DFT results

- rhombohedral ordered In0.75Ga0.25P0.25As0.75 (#160), neutral antisite In on the P sublattice (InP), supercell size: 32 atoms: r2SCAN (remark: doubtful: the moment doesn't fit the electron count, so bands are partly filled on this k-mesh) net spin moment of the cell 1.556 μB, largest spin moment on one atom 0.237 μB
- CuPt-ordered Ga0.5Al0.5As (#160), neutral antisite Ga on the As sublattice (GaAs) (next to 1 Al and 3 Ga), supercell size: 64 atoms: HSE06@PBE net spin moment of the cell 1.999 μB, largest spin moment on one atom 0.178 μB
- monoclinic GeSi2N4 (#6), Sb incorporated on the Si sublattice (SbSi) (site 3 of 4), 12.5% Sb doping: PBE (remark: doubtful) net spin moment of the cell 0.500 μB, largest spin moment on one atom 0.077 μB
- tetragonal sodium hydride (#139), neutral Na vacancy defect (VNa), +0.5% biaxial strain in the (001) plane, 32-atom supercell: r²SCAN+rVV10 net spin moment of the cell 1 μB, largest spin moment on one atom 0.044 μB
- orthorhombic barium scandium tantalum oxide (Ba2ScTaO6) (#38), N incorporated on the O sublattice (NO) (next to 2 Ta), substituted fraction x = 1/18: WC (remark: doubtful: the moment doesn't fit the electron count, so bands are partly filled on this k-mesh) net spin moment of the cell 0.557 μB, largest spin moment on one atom 0.294 μB
- trigonal gallium aluminum arsenide (GaAl5As6) (#156), neutral antisite Ga on the As sublattice (GaAs) (site 1 of 6), supercell size: 48 atoms: PBEsol (remark: doubtful) net spin moment of the cell 0.222 μB, largest spin moment on one atom 0.034 μB
- PbFCl-type CaFBr, neutral Br vacancy defect (VBr), supercell size: 24 atoms: PBEsol+D3 (remark: doubtful) net spin moment of the cell 0.002 μB, largest spin moment on one atom 0.000 μB
- rhombohedral ordered Sn0.25Si0.75 (#160), P incorporated on the Si sublattice (PSi) (next to 3 Si and 1 Sn), biaxially strained by +3% in the (0001) plane ({111} in cubic notation), substituted fraction 1/21: LDA (remark: doubtful) net spin moment of the cell 0.000 μB, largest spin moment on one atom 0.000 μB